Computed values

1. CrVO4-type thallium(III) phosphate, In substitutional on Tl, sublattice concentration 1/6: HSE06 calculated widest gap near the Fermi level 2.772 eV, calculated gap between filled and empty levels 2.772 eV
2. Sc4MoAl3 in I4/mmm, neutral Al vacancy (8-fold site), 32-atom cell: HSE06 density of states within about 0.4 eV of the Fermi level 0.413 states/eV per atom
3. KLiHgF6 in P312: r²SCAN (remark: doubtful: the average over energy may be far from the value at the Fermi level itself, and can even change the other way) density of states within about 0.4 eV of the Fermi level 0.609 states/eV per atom
4. 4H hexagonal silver, substitutional Ta dopant (site 2 of 2), sublattice concentration 1/36: GAM density of states within about 0.4 eV of the Fermi level 0.353 states/eV per atom
5. (10-11)-oriented rhombohedral La<sub>6</sub>Al<sub>7</sub> surface in R-3m, film thickness 5.0 Å: r²SCAN mean distance to the nearest neighbour 2.975 Å, distance between the film's outermost nuclei 4.578 Å, shortest distance between two atoms 2.729 Å
6. Nb3Ge2 in P4/mbm, neutral Ge-on-Nb antisite (6-fold site), 30-atom cell, Ge-rich: r²SCAN formation energy 2.0 eV
7. tetragonal FeRh<sub>2</sub>Pt in I-4m2: PBEsol density of states within about 0.2 eV of the Fermi level 1.168 states/eV per atom, mean Fermi velocity 2.760 10⁵ m/s, spin polarisation near the Fermi level 0.08 %, largest spin moment on one atom 2.921 μB
8. (110)-oriented tetragonal Pd<sub>4</sub>Au<sub>4</sub>Bi surface in I4/mmm, film thickness 12.3 Å: HSE06 (remark: doubtful: it includes the strain energy of another functional's geometry) surface energy 1.1 J/m2